Mg2FeRuGe2 in Ibam by DFT-r2SCAN => average atomic basin volume of magnesium from Bader analysis 6.4 Å³, average atomic basin volume of iron from Bader analysis 14.0 Å³, average atomic basin volume of ruthenium from Bader analysis 19.7 Å³, average atomic basin volume of germanium from Bader analysis 26.8 Å³
Hg3Na2S4 in Pbca, orthorhombic by r²SCAN shifted to the HSE06 gap => refractive index n along [100] at λ = 589 nm 2.82, refractive index along the b axis at 589 nm 2.68, refractive index along the c axis at 589 nm 2.51
Pd5Sn2 in Ibam, orthorhombic by DFT-r2SCAN => free-carrier plasma energy without interband screening 4.96 eV, minimum Drude plasma frequency over polarization directions 4.28 eV, plasmonic figure of merit −ε′/ε″ at 633 nm 0.32, solar absorptivity of the opaque material 35 %, visible light transmittance of a 10 nm film 29 %, hyperbolic bandwidth 0.00 eV
MnPd3Zn in Cmcm by DFT-r2SCAN => ΔHf -0.5 eV per atom
Mg2Co5B4 in Fmmm by DFT-r2SCAN => volume magnetization μ0M 0.086 T, spin polarization ratio at the Fermi level -56 %
TaNb2In in P4/mmm by DFT-r2SCAN => interband part of Im ε(ω) at a photon energy of 0.5 eV 43, interband part of Im ε(ω) at a photon energy of 0.75 eV 52, interband part of Im ε(ω) at a photon energy of 1 eV 59, interband part of Im ε(ω) at a photon energy of 1.25 eV 43, interband part of Im ε(ω) at a photon energy of 1.5 eV 36, interband part of Im ε(ω) at a photon energy of 2 eV 28
As4CoMn3 in P2/m, monoclinic by DFT-HSE06 => theoretical energy band gap 0.0 eV
AgCa3Sn in Cmcm, orthorhombic by DFT-r2SCAN => Ag-site Vzz -1.57 ×10²¹ V/m², asymmetry parameter of the electric field gradient at Ag 0.05, Sn-site Vzz 4.77 ×10²¹ V/m², asymmetry parameter of the electric field gradient at Sn 0.19